tetragonal P42/nmc ZrO2 with Ge and Ce substituting 3.12% and 3.12% of the cations, respectively, relaxed lattice parameters and positions (zero stress), one Zr30GeCeO64 SQS, no configurational averaging by r2SCAN+rVV10 -> effective coordination number of Ge 4.0, mean bond length of Ge 1.792 Å, effective coordination number of Zr 6.7, mean bond length of Zr 2.154 Å, effective coordination number of Ce 7.7, mean bond length of Ce 2.297 Å